Simulation summary

| compound | space group | case | method | DOS near E$_F$ (about ±0.2 eV) [states/eV per atom] |
|---|---|---|---|---|
| CsBH$_4$ | - | (001) surface slab, ca. 14 Å thick, in the ordered crystal's own setting, outermost H sites occupied by Br | r2SCAN | 0.207 |
| rock-salt ThC | Fm-3m | (001) surface, 7.9 Å film | r2SCAN | 0.368 |
| Mg$_2$CuAl | - | (0001) surface slab, ca. 13 Å thick, in the ordered crystal's own setting, outermost Mg sites occupied by Ca | LDA | 0.486 |
| tetragonal ZrTaAg(100) surface | P4/nmm | t$_{film}$ = 8.5 Å | TASK | 0.796 |